Computed values

BEEF-vdW predicts that Sr-site K (12-fold site) in Sr6ZnIn [C2/m] (1/24 substitution) has a D(E) averaged from about 0.4 eV below to about 0.4 eV above EF of 0.937 states/eV per atom.
DFT (r2SCAN) gives Sc-site Lu (14-fold site) in Sc3Rh4Zn [R-3m] (1/12 substitution) (remark: doubtful: the k-mesh, or the interpolation on it, may be too coarse) a D(E) averaged from about 0.4 eV below to about 0.4 eV above EF of 0.303 states/eV per atom.